First-principles data

Task: estimate the PET-MAD-S 1.6 (machine-learned potential) result for TlAg2AsS4 (space group I222, no. 23) (remark: without LO-TO splitting).
Answer: highest optical phonon frequency at Γ 383 cm-1

Q: What does PBEsol give for Sc2HfCu (space group P4/mmm) (remark: without LO-TO splitting)?
A: The highest optical phonon frequency at Γ is 200 cm-1.

Q: What does rVV10 give for Hf4TiSSe9 (space group Cm) (remark: without LO-TO splitting)?
A: The highest optical phonon frequency at Γ is 289 cm-1.

Task: estimate the SevenNet-l3i5 (machine-learned potential) result for Mn4Cr3 (space group I4/mmm, no. 139) (remark: without LO-TO splitting).
Answer: highest optical phonon frequency at Γ 427 cm-1

Q: What does PET-OMat-S (machine-learned potential) give for CuY6Se3S2 (space group C2/m, no. 12) (remark: without LO-TO splitting)?
A: The highest optical phonon frequency at Γ is 260 cm-1.

Task: estimate the PBEsol result for Ni3Rh (space group Pm-3m, no. 221) (remark: without LO-TO splitting).
Answer: highest optical phonon frequency at Γ 274 cm-1

Task: estimate the EAM (force field) result for Al2Cu4Ti3 (space group P-3m1, no. 164) (remark: without LO-TO splitting).
Answer: highest optical phonon frequency at Γ 273 cm-1

Task: estimate the rVV10 result for AcFBrI (space group R3m) (remark: without LO-TO splitting).
Answer: highest optical phonon frequency at Γ 268 cm-1